Computed values

## BiMg₄Pd₆Sb (space group C2/m)
LDA results
remark: doubtful: it includes the strain energy of another functional's geometry
energy of mixing from Mg2Pd3Sb and Mg2Pd3Bi in the P-3m1 structure: -0.530 meV/atom